Calculated properties

1. amorphous In-Ga-Zn-O (In:Ga:Zn = 1:3:6), Zn atom (bonded to 4 O; 3.26 Å from the defect) at interstitial H (charge -1; as H on metal; nearest metals Zn at 1.7 Å, Zn at 1.7 Å, Zn at 3.1 Å, Zn at 3.1 Å and Zn at 3.3 Å): DFT-r2SCAN (remark: such values missed their lab check; a learned potential made the glass; usually not the lowest form at this charge) quadrupole coupling C_Q of ⁶⁷Zn 16.7 MHz, field-gradient asymmetry η 0.43
2. amorphous oxide of In and Zn in the atomic ratio 1:5, Zn atom (bonded to 4 O and 1 H; to 4 O without the defect; 1.79 Å from the defect) at an O vacancy with one H 2.3 Å away (charge -1; as H on metal; the missing O was bonded to 1 In and 4 Zn; the metals nearest to the vacant site are Zn at 1.5 Å, Zn at 1.7 Å, Zn at 2.0 Å, Zn at 2.4 Å and In at 2.4 Å): HSE06 on r²SCAN geometries (remark: such values missed their lab check; a learned potential made the glass; it may ionize in a larger cell; metals trap two of the electrons, and in HSE06 such forms are almost never as stable as charge +1) quadrupole coupling C_Q of ⁶⁷Zn 16.7 MHz
3. amorphous In-Zn oxide (In:Zn = 1:3), Zn atom (with a share of the trapped electrons; neighbours O at 1.93, 2.00 and 2.20 Å; nearest metal In at 2.53 Å; 2.84 Å from the defect) at an O vacancy holding one H (charge -1; as H on metal; the missing O was bonded to 2 In and 2 Zn; nearest metals Zn at 2.1 Å, In at 2.2 Å, In at 2.3 Å, Zn at 2.8 Å and Zn at 3.0 Å): HSE06 on r²SCAN geometries (remark: such values missed their lab check; a learned potential made the glass; it may ionize in a larger cell; metals trap two of the electrons, and in HSE06 such forms are almost never as stable as charge +1) quadrupole coupling C_Q of ⁶⁷Zn 24.4 MHz, field-gradient asymmetry η 0.52
4. amorphous In-Zn oxide (In:Zn = 1:2), Zn atom (bonded to 4 O at 1.87 to 2.13 Å), defect-free, quenched sample 6: HSE06 on r²SCAN geometries (remark: such values missed their lab check; a learned potential made the glass) quadrupole coupling C_Q of ⁶⁷Zn -28.1 MHz
5. amorphous In-Ga-Zn-O (In:Ga:Zn = 1:3:2), Zn atom (bonded to 4 O; 2.92 Å from the defect) at an O vacancy holding one H (charge -1; as H on metal; the missing O was bonded to 2 Ga and 1 Zn; nearest metals Ga at 1.5 Å, Ga at 1.7 Å, Zn at 2.3 Å, Ga at 3.2 Å and Ga at 3.3 Å): LAK on r²SCAN geometries (remark: such values missed their lab check; a learned potential made the glass; metals trap two of the electrons, and in HSE06 such forms are almost never as stable as charge +1) quadrupole coupling C_Q of ⁶⁷Zn 23.0 MHz
6. amorphous oxide of Ga and Zn in the atomic ratio 1:5, Zn atom (bonded to 4 O at 1.95 to 2.05 Å), quenched sample no. 6, free of defects: HSE06 on r²SCAN geometries (remark: such values missed their lab check; a learned potential made the glass) quadrupole coupling C_Q of ⁶⁷Zn -19.2 MHz
7. amorphous oxide of Ga and Zn in the atomic ratio 5:1, Zn atom (bonded to 4 O and 1 H; to 4 O without the defect; 1.85 Å from the defect) at interstitial H (charge -1; as H on metal; nearest metals Ga at 1.6 Å, Zn at 1.9 Å, Ga at 3.0 Å, Ga at 3.2 Å and Ga at 3.2 Å): HSE06 on r²SCAN geometries (remark: such values missed their lab check; a learned potential made the glass; usually not the lowest form at this charge) quadrupole coupling C_Q of ⁶⁷Zn -13.7 MHz
8. amorphous In-Zn oxide (In:Zn = 2:1), Zn atom (bonded to 4 O; 3.92 Å from the defect) at an O vacancy (charge 0; the missing O was bonded to 3 In and 1 Zn; nearest metals In at 1.7 Å, In at 2.2 Å, Zn at 2.3 Å, In at 2.7 Å and Zn at 3.4 Å): HSE06 on r²SCAN geometries (remark: such values missed their lab check; a learned potential made the glass; it may ionize in a larger cell) quadrupole coupling C_Q of ⁶⁷Zn 24.7 MHz
9. amorphous oxide of Ga and Zn in the atomic ratio 1:1, Zn atom (with a share of the trapped electrons; neighbours O at 1.99, 2.03 and 2.13 Å; nearest metal Zn at 2.63 Å; 1.54 Å from the defect) at an O vacancy (charge 0; the missing O was bonded to 1 Ga and 3 Zn; nearest metals Zn at 1.5 Å, Zn at 1.6 Å, Zn at 1.9 Å, Ga at 1.9 Å and Zn at 3.7 Å): DFT-r2SCAN (remark: such values missed their lab check; a learned potential made the glass) quadrupole coupling C_Q of ⁶⁷Zn 23.3 MHz, field-gradient asymmetry η 0.57
10. amorphous oxide of In and Zn in the atomic ratio 5:1, Zn atom (bonded to 4 O; 3.48 Å from the defect) at an O vacancy holding one H (charge -1; as H on metal; the missing O was bonded to 3 In; nearest metals In at 1.9 Å, In at 2.0 Å, In at 3.4 Å, In at 3.5 Å and Zn at 3.5 Å): DFT-r2SCAN (remark: such values missed their lab check; a learned potential made the glass; it may ionize in a larger cell; metals trap two of the electrons, and in HSE06 such forms are almost never as stable as charge +1) quadrupole coupling C_Q of ⁶⁷Zn 24.5 MHz, field-gradient asymmetry η 0.84
11. amorphous oxide of In and Zn in the atomic ratio 1:1, Zn atom (bonded to 3 O and 1 H; to 4 O without the defect; 1.78 Å from the defect) at an O vacancy with one H 2.2 Å away (charge -1; as H on metal; the missing O was bonded to 2 In and 1 Zn; the metals nearest to the vacant site are In at 1.6 Å, In at 1.8 Å, Zn at 2.3 Å, In at 3.2 Å and In at 3.3 Å): HSE06 on r²SCAN geometries (remark: such values missed their lab check; a learned potential made the glass; the structure isn't a minimum in HSE06; it may ionize in a larger cell; metals trap two of the electrons, and in HSE06 such forms are almost never as stable as charge +1) quadrupole coupling C_Q of ⁶⁷Zn 30.6 MHz
12. amorphous In-Ga-Zn-O (In:Ga:Zn = 2:1:3), Zn atom (bonded to 4 O; 2.81 Å from the defect) at an O vacancy (charge +2; the missing O was bonded to 3 In and 1 Zn; nearest metals In at 2.1 Å, In at 2.4 Å, In at 2.7 Å, Zn at 2.8 Å and Zn at 3.4 Å): LAK on r²SCAN geometries (remark: such values missed their lab check; a learned potential made the glass; includes a lasting rearrangement of the glass) quadrupole coupling C_Q of ⁶⁷Zn 20.3 MHz
13. amorphous In-Ga-Zn-O (In:Ga:Zn = 1:1:2), Zn atom (bonded to 5 O; 3.57 Å from the defect) at interstitial H (charge -1; as H on metal; nearest metals Zn at 1.8 Å, Zn at 1.8 Å, Zn at 2.5 Å, Zn at 2.7 Å and In at 3.0 Å): LAK on r²SCAN geometries (remark: such values missed their lab check; a learned potential made the glass; usually not the lowest form at this charge) quadrupole coupling C_Q of ⁶⁷Zn -22.8 MHz
14. amorphous oxide of Ga and Zn in the atomic ratio 1:2, Zn atom (neighbours O at 1.91, 1.97, 1.98 and 2.04 Å; nearest metal Zn at 2.77 Å; 3.56 Å from the defect) at interstitial H (charge +1; as a hydroxyl; nearest metals Ga at 2.5 Å, Zn at 2.6 Å, Zn at 2.7 Å, Ga at 2.8 Å and Zn at 3.0 Å): DFT-r2SCAN (remark: such values missed their lab check; a learned potential made the glass; includes a lasting rearrangement of the glass; the sign means little, as η is near 1) quadrupole coupling C_Q of ⁶⁷Zn -16.4 MHz, field-gradient asymmetry η 0.94
15. amorphous InGaZnO4 of low density (5.53 g/cm³), Zn atom (bonded to 3 O; 3.89 Å from the defect) at an O vacancy holding one H (charge -1; as H on metal; the missing O was bonded to 1 Ga and 2 Zn; nearest metals Zn at 1.2 Å, Zn at 1.8 Å, Ga at 1.9 Å, Zn at 3.3 Å and Ga at 3.8 Å): DFT-r2SCAN (remark: such values missed their lab check; a learned potential made the glass; it may ionize in a larger cell; metals trap two of the electrons, and in HSE06 such forms are almost never as stable as charge +1) quadrupole coupling C_Q of ⁶⁷Zn 54.5 MHz, field-gradient asymmetry η 0.76
16. amorphous In-Ga-Zn-O (In:Ga:Zn = 2:1:2), Zn atom (bonded to 4 O; 3.15 Å from the defect) at an O vacancy (charge +2; the missing O was bonded to 1 In and 3 Zn; nearest metals Zn at 1.9 Å, Zn at 2.4 Å, Zn at 2.4 Å, In at 2.6 Å and Zn at 3.1 Å): HSE06 on r²SCAN geometries (remark: such values missed their lab check; a learned potential made the glass; the sign means little, as η is near 1) quadrupole coupling C_Q of ⁶⁷Zn -14.7 MHz